First-principles data

Q: What does rev-vdW-DF2 give for CH3C(CH3)C(CH3)CH3* dissociation to CH3C(CH2)C(CH3)CH3* + H* at the (0001) surface of ruthenium?
A: The carbon-hydrogen distance in the activated complex (bond being broken) is 1.36 Å, the abs(ν_imag) at the TS, rigid slab is 490 cm-1, the net QTAIM charge on the adsorbate in the transition state is -0.22 e and the E_ZPE(TS) − E_ZPE(IS) is -0.11 eV.

Q: What does r²SCAN give for the H-P pair (H_i–P_Si) in 4H-silicon carbide (hexagonal Si site, spin moment 1 μB in charge state +1 and 0 μB in charge state 0, metastable in charge state 0) (remark: one charge is never the lowest (negative U); such values missed their lab check)?
A: The emission FWHM at 0 K for electron capture in charge state +1 is 0.39 eV.